Simulation summary

compound; space group; system; functional; result
hexagonal CuRbTe; P63/mmc, no. 194; -; DFT (PBEsol); "directional harmonic mean hole mass ⟨1/mh*⟩⁻¹ 0.162 m₀; Voigt–Reuss–Hill shear modulus 19.41 GPa; Young's modulus (Voigt–Reuss–Hill average) 48.57 GPa; second-order elastic constant C11 83.19 GPa; second-order elastic constant C12 33.84 GPa"
orthorhombic ordered Zn0.5Hg0.5S; Pmn21, no. 31; -; r2SCAN meta-GGA; "directional harmonic mean hole mass ⟨1/mh*⟩⁻¹ 0.288 m₀; ω_max(Γ) of the simulation cell 326.8 cm-1; ZnS–HgS mixing energy (P42/mnm endmembers as reference) 33.00 meV/atom"
CeSnO4; P4/nmm; 2 + 2 superlattice; LAK; directional harmonic mean hole mass ⟨1/mh*⟩⁻¹ 1.427 m₀
hexagonal BiLiSr; P63/mmc, no. 194; -; mBJ; "directional harmonic mean hole mass ⟨1/mh*⟩⁻¹ 0.182 m₀; optical transition energy (median) 3.161 eV"